At the G0W0@ωB97X-D3(BJ)//ωB97X-D3(BJ) level, gaseous VCl3(NHMe) (name: trichloro(methylamido)vanadium) (remark: not checked against measurements) shows a vertical ionization energy from occupied level 13 (counted from the HOMO, degenerate levels as one) of 13.5 eV, a vertical ionization energy from occupied level 14 (counted from the HOMO, degenerate levels as one) of 15.6 eV, a vertical ionization energy from occupied level 15 (counted from the HOMO, degenerate levels as one) of 15.9 eV, a vertical ionization energy from occupied level 16 (counted from the HOMO, degenerate levels as one) of 17.4 eV, a vertical ionization energy from occupied level 17 (counted from the HOMO, degenerate levels as one) of 22.6 eV and a vertical ionization energy from occupied level 18 (counted from the HOMO, degenerate levels as one) of 24.6 eV. At the G0W0@ωB97X-D3(BJ)//ωB97X-D3(BJ) level, gaseous CHF2 (name: difluoromethyl radical) (remark: not checked against measurements) shows a vertical ionization energy from occupied level 13 (counted from the HOMO, degenerate levels as one) of 40.2 eV. According to G0W0@ωB97X-D3(BJ)//ωB97X-D3(BJ), gaseous Mo(cod)(CO)4 (name: tetracarbonyl(1,5-cyclooctadiene)molybdenum) (remark: not checked against measurements) has a vertical ionization energy from occupied level 13 (counted from the HOMO, degenerate levels as one) of 14.8 eV, a vertical ionization energy from occupied level 14 (counted from the HOMO, degenerate levels as one) of 15.1 eV, a vertical ionization energy from occupied level 15 (counted from the HOMO, degenerate levels as one) of 15.2 eV, a vertical ionization energy from occupied level 16 (counted from the HOMO, degenerate levels as one) of 15.5 eV, a vertical ionization energy from occupied level 17 (counted from the HOMO, degenerate levels as one) of 16.0 eV and a vertical ionization energy from occupied level 18 (counted from the HOMO, degenerate levels as one) of 16.1 eV.